Simulation summary

According to r2SCAN with semicore states, an O atom (bonded to 3 In and 1 Zn at 1.98 to 2.44 Å) in a-In–Ga–Zn–O with cation ratio In:Ga:Zn = 3:1:1 (quenched sample no. 3, free of defects) (remark: such values missed their lab check; a learned potential made the glass) has a NQCC C_Q for ¹⁷O of 1.74 MHz.

At the HSE06-D3(BJ)//r2SCAN+rVV10 level, PH3 adsorbed on amorphous Si₂N₂O surface terminated with 1.7 NH₂, 3.4 OH and 3.4 NH groups per nm² (1.18 nm² supercell) (remark: not checked against measurements; one patch of a glass that a learned potential made; the slab has a lower form) shows an adsorption energy for molecular (undissociated) adsorption, negative if favorable of -0.41 eV.

At the HSE06-D3(BJ)//r2SCAN+rVV10 with a CCSD(T) cluster correction level, the etch step (*Si)SiH2Cl + HCl(g) → *SiH + SiH2Cl2(g) (HCl breaking the last Si-Si back bond) on slab of Si(111) whose top-layer atoms are each capped with one H (1.15 nm² surface cell) (remark: r2SCAN+rVV10 missed its lab check on barriers) shows a ΔE‡ relative to the adsorbed reactants of 1.77 eV, a transition-state energy relative to the separated reactants of 1.57 eV and a ΔE‡_rev (adsorbed products → TS) of 2.39 eV.

At the rev-vdW-DF2 level, the dissociation step Mo(CO)₄(a) → Mo(CO)₃(a) + CO(a) on the Si-terminated (101̄1) slab of hexagonal MoSi₂ (remark: this method missed its lab check) shows a reaction barrier measured from the adsorbed reactant of 0.52 eV.

At the ωB97X-D3(BJ) level, gaseous BiCl2⁻ (triplet, anion of: bismuth dichloride) shows a Bi–Cl interatomic distance (central atom to ligand) of 2.685 Å and a chlorine–bismuth–chlorine angle of 180 deg.

At the r2SCAN with HSE06 band edges level, the B_O defect in IGZO (R3m) (substitutional 3a site bonded to 3 Ga, mean bond length at the site 1.91 Å, chemical-potential limit that minimises the formation energy, μ_B − μ_B(elemental) = -2.19 eV, μ_O − μ_O(elemental) = -3.07 eV) (remark: a lower state may be missing; an unsure finite-size correction; not checked against measurements) shows a formation energy E_f of the defect with charge +5 for a Fermi level at the top of the valence band of -5.91 eV.

At the r2SCAN-D4//PBE0-D3(BJ) level, the gas-phase reaction WOCl4(PH3) → WOCl4 + PH3 (remark: this method missed its lab check) shows a BDE at 298 K of 38.5 kJ mol⁻¹.

According to ωB97X-D3(BJ), the vapor-phase ligand metathesis of WF₆ with AlCl₃ giving WClF₅ and AlCl₂F has an entropy change at 298 K and 1 bar from the separated reactants to the singlet activated complex of step 2 of 2 of -173.8 J/(mol K) and a ΔZPE‡ relative to separated reactants (singlet path, step 2 of 2) of 5.4 kJ mol⁻¹.

According to PBE0-D3(BJ)//ωB97X-D3(BJ), gaseous NiCp (name: (cyclopentadienyl)nickel) (remark: not checked against measurements) has a VEA of 0.67 eV.

At the scalar-relativistic MP2 level, an isolated pair of neutral H and Xe atoms (lowest electronic state found, relative to the separate atoms) (remark: not checked against measurements) shows a pair potential V(r) at r = 2 Å of 0.710 eV, a pair potential V(r) at r = 2.2 Å of 0.417 eV, a pair potential V(r) at r = 2.4 Å of 0.238 eV, a pair potential V(r) at r = 2.6 Å of 0.129 eV and a pair potential V(r) at r = 2.8 Å of 0.065 eV.

According to scalar-relativistic Hartree-Fock, a neutral Se atom interacting with a neutral Au atom in vacuum (energy: CM frame, scattering: classical, potential: repulsive part, state: lowest found) (remark: not checked against measurements) has a diffusion cross section at 100 eV of 4.90 Å², a diffusion cross section at 300 eV of 3.22 Å², a diffusion cross section at 1000 eV of 1.84 Å² and a diffusion cross section at 3000 eV of 1.01 Å².

According to PBEsol (partly with r2SCAN force constants) + T-matrix, the Mo_C defect in carbon (Fd3̄m) (uncharged, 2 unpaired e⁻) (remark: not checked against measurements; leaves out scattering by the defect's spin or reorientation; from a small supercell, whose images affect the defect strongly) has a phonon-scattering resonance frequency f_res of 5.1 THz.

At the transition-state theory on r2SCAN+rVV10 level, tricarbonyl(2,3-dimethylbutadiene)ruthenium adsorbed on a full inhibitor layer of aniline (bound by aniline → C6H6N* + ½ H2; 1.9 per nm²) on bare Ru(0001) surface (supercell area 1.57 nm², p_gas = 10 Pa) (remark: not checked against measurements; it binds more strongly between the inhibitors; with estimated vibrations) shows a log10 of the equilibrium site occupancy (fraction of sites) by the intact molecule at 250 °C, neglecting reactions of -6.9.

According to transition-state theory on rev-vdW-DF2//r2SCAN+rVV10, the reaction O-H* + MoCl5 → O-MoCl4* + HCl at a full inhibitor layer of butylphosphonic acid (bound by BuPO3H2 + OH* → PC4H10O3* + H2O; 3.3 per nm²), less one molecule per cell, on amorphous HfO2 with 6.7 OH per nm² (1.19 nm² cell, gas at 10 Pa) (remark: not checked against measurements; a product has no bond to the surface, and might desorb; one patch of a glass that a learned potential made; the separated products may be too high; with estimated vibrations) has a kB T² d ln k_des/dT for the gaseous product at 400 °C of 0.52 eV and a log10 k_des (k_des in s⁻¹) for the gaseous product at 400 °C of 12.9.

At the ωB97M-V//ωB97X-D3(BJ) level, the F-loss channel forming SiOF₂⁻ in DEA to gaseous SiF₃O (remark: not checked against measurements) shows a thermochemical onset at 0 K of 2.71 eV.

According to ωB97M-V/SMD//B3LYP-D4 with no outer waters, aqueous-phase [Ga(C₂H₃N₃)(H₂O)₅]3+ (octahedral, singlet, ligand bound by 1 ring N, protonated at ring N; ligand, in any protonation state: 1,2,3-triazole) has a HOMO energy of -10.753 eV, a LUMO energy (may be a diffuse state) of 0.151 eV, a solvation energy ΔE_solv in implicit solvent of -1820.7 kJ mol⁻¹ and a μ about the COM of 9.34 D.

According to PBEsol + Boltzmann transport with a constant mean free path, LaIrAs (I41md) (r2SCAN structure) (remark: the same calculation in r2SCAN missed its lab check; a component's sign depends on the scattering that is assumed) has an ordinary Hall effect (OHE) coefficient in a weak a-axis magnetic field at 295 K (negative for electrons) of 3.31 ×10⁻¹⁰ m³/C, an ordinary weak-field Hall coefficient at 295 K with the field along the c axis (negative for electron-like carriers) of 0.600 ×10⁻¹⁰ m³/C and a direction-averaged ordinary low-field Hall coefficient RH at 295 K (negative for electrons) of 2.40 ×10⁻¹⁰ m³/C.

At the HSE06-D3//r2SCAN+rVV10 level, SiMe2Cl2 adsorbed on hydroxylated α-Al2O3(0001), with 15.3 bridging OH per nm² (adsorbed without dissociation, 0.73/nm²) (remark: not checked against measurements) shows an adsorption energy (negative if bound) of -0.66 eV.

According to scalar-relativistic r2SCAN, a neutral H atom interacting with a neutral V atom in vacuum (spin-polarized (unrestricted), lowest state found) has an expectation value of the total spin-squared operator S² at r = 0.25 Å of 6.00, an expectation value of the total spin-squared operator S² at r = 0.3 Å of 6.00, an expectation value of the total spin-squared operator S² at r = 0.35 Å of 6.00, an expectation value of the total spin-squared operator S² at r = 0.4 Å of 6.00, an expectation value of the total spin-squared operator S² at r = 0.45 Å of 6.00 and an expectation value of the total spin-squared operator S² at r = 0.5 Å of 6.00.

According to r2SCAN+rVV10 on rev-vdW-DF2 geometries, an ordered monolayer of the thiol C10H5F17S (R-SH → RS* + ½ H2, R = 1H,1H,2H,2H-perfluorodecyl) on pristine Ta(110) (Γ = 3.72 molecules nm⁻², 2/cell) (remark: this kind of calculation missed its lab check; such changes were mostly too negative) has a ΔΦ of -0.34 eV.

According to HSE06 on r2SCAN geometries, a Ga atom (neighbours O at 1.85, 1.92, 1.93, 1.95 and 1.97 Å; nearest metal Ga at 2.84 Å; 5.08 Å from the defect) at an O vacancy (charge +1; the missing O was bonded to 4 Ga; nearest metals Ga at 1.8 Å, Ga at 2.2 Å, Ga at 2.2 Å, Ga at 2.3 Å and Ga at 3.4 Å) in am-Ga₂O₃ (remark: not checked against measurements; a learned potential made the glass; this method's Ga and In couplings were 30 to 70% too small in two measured radicals; the isotropic part lacks core polarization; this form is never the stable one in HSE06) has an isotropic component of the ⁶⁹Ga hyperfine coupling tensor of 57.2 MHz, a principal hyperfine parameter Aii(⁶⁹Ga), smallest by absolute value of 54.7 MHz, a ⁶⁹Ga hyperfine principal value (intermediate in magnitude) of 54.9 MHz and a principal value of A(⁶⁹Ga) with the largest magnitude of 62.0 MHz.

At the r2SCAN+rVV10 level, the reaction NH3(g) + H* → NH2* + H2(g) (exchange with a surface group; the molecule's H atom bonds to the surface group's H atom, and the rest of the molecule stays on the surface) at a surface Al atom on otherwise clean (112̄0)-oriented AlN surface (1.07 nm² surface cell) (remark: not checked against measurements; a higher saddle may lie on the way; the barrier may be largely the molecule's release from another site) shows a forward reaction barrier from the adsorbed state of 1.70 eV, a transition-state energy relative to the separated reactants of -0.46 eV and a ΔE‡_rev (adsorbed products) of 0.58 eV.

According to r2SCAN meta-GGA, iridium (Fm3̄m) (under [110] uniaxial tensile stress) (remark: past the first instability in r2SCAN) has a dilatation at 8.8% applied strain in tension of 4.1 %, a dilatation at 10% applied strain in tension of 4.4 %, a dilatation at 11.2% applied strain in tension of 4.7 % and a dilatation at 12.5% applied strain in tension of 4.9 %.

At the unimolecular rate theory on ωB97M(2)//PBE0-D3(BJ) level, gaseous AlH2(EtCp) (at 10 Pa with 100 Pa N₂ as the bath gas) (remark: the same calculation in ωB97M-V missed its lab check on main-group rates) shows a log10 of the upper limit to the total single-step unimolecular decomposition rate in s⁻¹ at 100 °C of -15.8, a log10 of the upper limit to the total single-step unimolecular decomposition rate in s⁻¹ at 200 °C of -9.6, a log10 of the upper limit to the total single-step unimolecular decomposition rate in s⁻¹ at 300 °C of -5.6, a log10 of the upper limit to the total single-step unimolecular decomposition rate in s⁻¹ at 400 °C of -2.8 and a T(k_tot,upper = 0.01 s⁻¹) for one-step unimolecular decomposition of 435 °C.

At the LC-ωPBE-D3(BJ)/SMD//B3LYP-D4 level, the B-O bond-breaking reaction of water with the borosilicate glass model B(OH)₂-OSi(OH)₃ in aqueous solution (aided by HF) (1 M etchant, 3 more waters treated explicitly, associative channel) (remark: this method missed its lab check; the change with temperature is unreliable) shows a log10(k_Eyring/s⁻¹) per bond at 80 °C with 1 mol/L etchant of 2.7.

At the ωB97X-D3(BJ) level, gaseous SiBr3Cl shows a μ_tot of 0.10 D.

At the ωB97X-D3(BJ) level, gaseous RuMe(CO)2 (name: dicarbonyl(methyl)ruthenium) shows a zero-point vibrational energy of 1.404 eV.

At the PBE0-D3(BJ) level, the gas-phase reaction MgCp2(OH2) → MgCp2 + H2O (remark: not checked against measurements) shows a BDE at 298 K of 21.5 kJ mol⁻¹ and a ΔS_rxn at 298 K and 1 bar of 107 J/(mol K).

According to transition-state theory on rev-vdW-DF2//r2SCAN+rVV10, tetrakis(tert-butoxo)hafnium adsorbed on a full inhibitor layer of ethanol (bound by EtOH → C2H5O* + ½ H2; 6.7 per nm²) on bare W(110) (1.48 nm² cell, gas at 10 Pa) (remark: not checked against measurements; with estimated vibrations) has a log10 of the equilibrium site occupancy (fraction of sites) by the intact molecule at 250 °C, neglecting reactions of -11.2.

At the RPBE level, H diffusion along the Rh(111)/N-terminated TiN(111) coincidence interface (periodic interface cell with 16:13 surface cells, 13.9° between the lattices, TiN strain -0.4% × -0.4%) (remark: the same calculation in r2SCAN missed its lab check; an idealized interface) shows a ΔE_seg (reference: most stable solute site in bulk Rh, negative = segregation favored) of -0.04 eV.

At the r2SCAN meta-GGA level, the Agᵢ defect in β-trisilicon tetranitride (P6₃/m) (remark: may be far off, from a poor partition) shows a Bader charge of the Ag atom in charge state +1 of 0.54 e, a Bader charge of the Ag atom in charge state 0 of 0.02 e, a Bader charge of the Ag atom in charge state -1 of -0.49 e and a Bader charge of the Ag atom in charge state -3 of -0.38 e.

According to LDA on r2SCAN+rVV10 geometries, a free-standing ZrO₂ slab (parent phase: polar orthorhombic Pca21, orientation: (001), cation layers: 3) (polarized along c, with OH⁻ and H⁺ bound to the positive and negative surfaces respectively, each at a coverage of 1 per 27 Å²) (remark: not checked against measurements; rough, as the bare film leaves this phase) has a reaction energy relative to the bare film per pair of charges added to the surfaces, with uptake of H₂O (negative if favorable) of -1.466 eV.